According to DFT (r2SCAN), VRhPd [I4mm] has an E_f of -0.3 eV atom⁻¹.